Calculations on tetragonal Ca6MgZn [I4/mmm] with r2SCAN meta-GGA yield a density of states at the Fermi level of 0.94 per eV per atom. In the lab, Pt5Se4 (P21/c) shows a density of 13.02 g/cm³ (luberoite, calculated from X-ray cell). With r2SCAN meta-GGA, we obtain for Pt5Se4 [P21/c] a shear modulus of 53.6 GPa, an elastic modulus of 143 GPa, a Poisson's ratio of 0.33, a calculated density of 12.7 g/cc, a bulk modulus −V(∂P/∂V) of 143 GPa and an elastic anisotropy index Aᵁ of 0.98.